Computed values

the gas-phase reaction ReO3Me + HF → ReO3F + CH4 was studied in CCSD(T)//PBE0-D3(BJ) (remark: not checked against measurements; the barrier from the reactants' complex may be much higher), where its activation enthalpy at 298 K (one step, from separated reactants) equals 138.7 kJ/mol.